When Cu2GeAs2 [I-42d] is calculated with PET-OMat-S (machine-learned potential), the lowest optical phonon frequency at Γ (imaginary shown as negative) is -87.93 cm^-1.
In the lab, CsNiF3 (phase not stated) shows a saturation moment per atom of 0.12 μB (4.2 K, not the form ordering near 2.7 K). We ran WC on hexagonal CsNiF3 [P63/mmc] (spins ferromagnetic) and found that its magnetic moment is 0.40 μB per atom.